S_N in trigonal Al₂Ta₄CN (P3̄m1, #164) (1/4 substitution) was studied in hybrid DFT (HSE06), where its density of states within about 0.4 eV of the Fermi level equals 0.300 states/eV per atom.